Computed values

Formula & Space group & System & Method & Ionisation energy [eV] \\
\hline
MgS$_3$Zn$_2$(110) surface & Cmc2$_1$ & top layer MgZnS$_2$, then MgZnS$_2$, from the bulk band edges & r2SCAN & 6.36 \\
AgGaSSe(11$\bar{1}$) surface & Cc & top layer Ag, then S, from the bulk band edges & r2SCAN & 5.53 \\